{"formula": "intermetallic FeCoNi3", "sg": "No. 156", "xc": "DFT (LDA)", "remark": "doubtful: it includes the strain energy of another functional's geometry", "formation energy from the elements [eV/atom]": 0.02}
{"formula": "intermetallic MnRu4Ir", "sg": "No. 6", "xc": "PET-OMat-S (machine-learned potential)", "formation energy from the elements [eV/atom]": 0.04}
{"formula": "intermetallic PtNi3Al4", "sg": "No. 139", "xc": "DFT-HSE06", "remark": "doubtful: it includes the strain energy of another functional's geometry", "formation energy from the elements [eV/atom]": -0.82}
{"formula": "Y6AgAuZn4", "sg": "I4/mmm", "xc": "DFT-PBEsol", "formation energy from the elements [eV/atom]": -0.45}
{"formula": "Y3Sc2GaSe6 (yttrium scandium gallium selenide)", "sg": "No. 8", "xc": "DFT-PBEsol", "formation energy from the elements [eV/atom]": -1.56}
{"formula": "Rb2K2OBr2", "sg": "No. 139", "xc": "DFT-PBEsol", "formation energy from the elements [eV/atom]": -1.53}
{"formula": "intermetallic Ca2Mg3Ag", "sg": "No. 194", "xc": "PET-OMat-S (machine-learned potential)", "formation energy from the elements [eV/atom]": -0.20}
{"formula": "AlIn4As2Sb3", "sg": "No. 8", "xc": "DFT-r2SCAN", "formation energy from the elements [eV/atom]": -0.30}